{"formula": "Ir(111), with a quarter layer of O in fcc hollows (2×2)", "case": "surface Ir atom (bonded to 9 Ir, and to Nb of the adsorbate; 1.3 Å below the adsorbate-free surface's top heavy atom) beside reacted NbCl5 (split into Cl4Nb (on Ir and O) and Cl (on Ir)), coverage 0.98 per nm²", "xc": "PBEsol ΔSCF on r2SCAN+rVV10 geometries", "remark": "its lab check passed, but had no case like this; other products may be lower", "binding energy of the Ir 4f7/2 photoemission line (zero at the Fermi level, calibrated using one measured line) [eV]": 60.49, "XPS chemical shift of Ir 4f7/2 from the substrate component [eV]": -0.31}